{"compound": "oxygen interstitial (O_i) in low-density amorphous InGaZnO4, density 4.75 g/cc", "system": "at a site where it rests at charge 0 as a peroxide ion, with O bonded to Ga at 1.91 Å, In at 2.21 Å, and O bonded to Zn at 2.06 Å, In at 2.22 Å", "method": "DD-PBE0", "remark": "a learned potential made the glass; not checked against measurements, and a related check on crystals missed; a single hole may be bound too weakly; one site in one model; a lower form of another sort isn't counted", "E_c − ε(0/1−) [eV]": 1.42, "E_c − ε(1−/2−) [eV]": 1.98, "ε(0/1−) − E_v [eV]": 2.36, "ε(1−/2−) − E_v [eV]": 1.80}
{"compound": "an O vacancy holding two H in amorphous In-Ga-Zn oxide (In:Ga:Zn = 3:2:1)", "system": "mean over sites", "method": "HSE06 (relaxed in HSE06)", "remark": "a learned potential made the glass; not checked against measurements; the RPA puts such levels lower in energy", "E_c − ε(2+/0) [eV]": -0.70, "E_CBM − ε(+2/0), with any energy-lowering hop made in each charge state [eV]": -0.64}
{"compound": "an O vacancy in amorphous In-Zn oxide (In:Zn = 2:1)", "system": "mean over 7 sites with 3 In + 1 Zn around the O site", "method": "DFT-HSE06", "remark": "a learned potential made the glass; not checked against measurements; the RPA puts such levels lower in energy; leaves out sites that trap nothing; some of its traps are shallow in r2SCAN, and may ionise in a larger cell", "E_c − ε(2+/0) [eV]": -0.77, "E_CBM − ε(+2/0), with any energy-lowering hop made in each charge state [eV]": -0.89}
{"compound": "N_O in amorphous Ga-Zn oxide (Ga:Zn = 2:1)", "system": "at an O site originally bonded to Ga at 1.86 Å, Ga at 1.92 Å, Ga at 2.02 Å", "method": "DFT-HSE06", "remark": "a learned potential made the glass; not checked against measurements, and a related check on crystals missed; a single hole may be bound too weakly; one site in one model; includes a lasting rearrangement of the glass", "E_c − ε(1+/0) [eV]": 1.57, "ε(1+/0) − E_v [eV]": 1.17}
{"compound": "O vacancy in amorphous In–Ga–Zn–O with a cation ratio In:Ga:Zn of 1:1:2", "system": "162-atom sample no. 8", "method": "DD-PBE0", "remark": "a learned potential made the glass; not checked against measurements", "energy of the conduction band minimum relative to the (+2/0) transition level, between each charge state's most favourable site [eV]": 0.30}
{"compound": "N occupying the oxygen site in amorphous 4:1:1 In-Ga-Zn oxide", "system": "at an O site originally bonded to Ga at 2.00 Å, Zn at 2.07 Å, In at 2.27 Å, In at 2.30 Å", "method": "HISS", "remark": "a learned potential made the glass; not checked against measurements, and a related check on crystals missed; a single hole may be bound too weakly; one site in one model; includes a lasting rearrangement of the glass", "E_c − ε(1+/0) [eV]": 0.32, "E_c − ε(0/1−) [eV]": 0.84, "ε(1+/0) − E_v [eV]": 2.94, "ε(0/1−) − E_v [eV]": 2.42}
{"compound": "N occupying the oxygen site in amorphous 1:1:4 In-Ga-Zn oxide", "system": "mean over sites", "method": "HISS", "remark": "a learned potential made the glass; not checked against measurements, and a related check on crystals missed; a single hole may be bound too weakly", "E_c − ε(1+/0) [eV]": 1.45, "E_c − ε(0/1−) [eV]": 0.93, "ε(1+/0) − E_v [eV]": 1.81, "ε(0/1−) − E_v [eV]": 2.33}
{"compound": "interstitial O in amorphous In-Ga-O with an In/Ga atomic ratio of 2/1", "system": "at a site where it rests at charge 0 as a peroxide ion, with O bonded to In at 2.14 Å, In at 2.15 Å, and O bonded to In at 2.27 Å, In at 2.28 Å, In at 2.63 Å", "method": "HISS", "remark": "a learned potential made the glass; not checked against measurements, and a related check on crystals missed; a single hole may be bound too weakly; one site in one model; includes a lasting rearrangement of the glass; a lower form of another sort isn't counted", "E_c − ε(0/1−) [eV]": -0.03, "ε(0/1−) − E_v [eV]": 3.29}
{"compound": "interstitial O2 molecule in 2:3:1 amorphous In-Ga-Zn oxide (ratio In:Ga:Zn)", "system": "at a site beside a void where it rests at charge 0 as a triplet O2 molecule, with O bonded to no metal, and O bonded to no metal", "method": "DFT-HSE06", "remark": "a learned potential made the glass; not checked against measurements, and a related check on crystals missed; one site in one model; includes a lasting rearrangement of the glass", "E_c − ε(0/2−) [eV]": 0.86, "E_c − ε(1−/2−) [eV]": 0.88}
{"compound": "F_O in amorphous In-Ga oxide (In:Ga = 1:2)", "system": "at an O site originally bonded to Ga at 1.79 Å, Ga at 1.83 Å", "method": "HISS", "remark": "a learned potential made the glass; not checked against measurements; one site in one model", "E_c − ε(1+/1−) [eV]": 0.34}
{"compound": "interstitial H in amorphous Ga-Zn-O with an Ga/Zn atomic ratio of 1/1", "system": "mean over sites", "method": "DD-PBE0", "remark": "a learned potential made the glass; not checked against measurements; some of its traps are shallow in r2SCAN, and may ionise in a larger cell", "E_c − ε(1+/1−) [eV]": 0.29, "E_CBM − ε(+1/-1), with any energy-lowering hop made in each charge state [eV]": 0.29}
{"compound": "N occupying the oxygen site in amorphous 1:2:1 In-Ga-Zn oxide", "system": "at an O site originally bonded to Ga at 1.88 Å, Ga at 1.93 Å, Ga at 1.98 Å", "method": "DFT-HSE06", "remark": "a learned potential made the glass; not checked against measurements, and a related check on crystals missed; the RPA puts such levels lower in energy; one site in one model; includes a lasting rearrangement of the glass", "E_c − ε(1+/1−) [eV]": 0.94}
{"compound": "substitutional chlorine impurity (Cl_O) in amorphous Ga2O3", "system": "mean over sites", "method": "HSE06 (relaxed in HSE06)", "remark": "a learned potential made the glass; not checked against measurements", "E_c − ε(1+/1−) [eV]": 0.09}
{"compound": "N_O in amorphous In-Zn oxide (In:Zn = 1:5)", "system": "at an O site originally bonded to Zn at 1.93 Å, Zn at 1.99 Å, Zn at 2.04 Å, Zn at 2.07 Å", "method": "DFT-r2SCAN", "remark": "a learned potential made the glass; not checked against measurements, and a related check on crystals missed; a single hole may be bound too weakly; one site in one model; in a larger cell the conduction band may take its electrons", "E_c − ε(1+/0) [eV]": 0.17, "E_c − ε(0/1−) [eV]": 0.10, "ε(1+/0) − E_v [eV]": 0.68, "ε(0/1−) − E_v [eV]": 0.76}
{"compound": "N on O's site in amorphous In-Ga-Zn oxide (In:Ga:Zn = 5:1:6)", "system": "at an O site originally bonded to Ga at 1.83 Å, Zn at 1.90 Å, In at 2.20 Å", "method": "DFT-HSE06", "remark": "a learned potential made the glass; not checked against measurements, and a related check on crystals missed; the RPA puts such levels lower in energy; one site in one model", "E_c − ε(1+/1−) [eV]": -0.01}
{"compound": "F_O in amorphous Ga-Zn oxide (Ga:Zn = 1:2)", "system": "at an O site originally bonded to Ga at 1.92 Å, Zn at 1.96 Å, Zn at 1.99 Å, Zn at 2.09 Å", "method": "HSE06 (relaxed in HSE06)", "remark": "a learned potential made the glass; not checked against measurements; one site in one model; the ion has left its site, so it's more like an interstitial near a neutral vacancy; includes a lasting rearrangement of the glass", "E_c − ε(1+/1−) [eV]": -0.07}